Simulation summary

| compound | space group | functional | result | measured |
|---|---|---|---|---|
| orthorhombic SnSe | Pnma | MS2 | elastic constant C33 40.4 GPa; elastic constant C44 41.6 GPa; elastic constant C66 19.2 GPa | - |
| xenotime HoPO4 | - | SCAN | lattice constant a 6.835 Å; lattice constant c 5.982 Å | a = 6.877, c = 6.018 Å (xenotime, single crystal, single-crystal X-ray diffraction) |